ceria (CeO2) (space group Fm-3m), Rh on Ce's site by HSE -> nearest-neighbour Rh–O distance, charge state +7 1.87 angstrom, off-center distance of the Rh dopant, charge state +7 0.61 angstrom, nearest-neighbour Rh–O distance, charge state +6 1.89 angstrom, off-center distance of the Rh dopant, charge state +6 0.56 angstrom, nearest-neighbour Rh–O distance, charge state +5 1.92 angstrom, off-center distance of the Rh dopant, charge state +5 0.48 angstrom
rhombohedral BaO3Ti (space group R3m), barium-site rhodium (Rh_Ba) by DD-RSH-CAM -> nearest-neighbour Rh–O distance, charge state 0 1.99 angstrom, off-center distance of the Rh dopant, charge state 0 1.40 angstrom, nearest-neighbour Rh–O distance, charge state -1 2.06 angstrom, off-center distance of the Rh dopant, charge state -1 1.63 angstrom
cubic SrTiO3 (space group Pm-3m), Rh on Sr's site by HSE -> nearest-neighbour Rh–O distance, charge state -1 2.06 angstrom, off-center distance of the Rh dopant, charge state -1 1.64 angstrom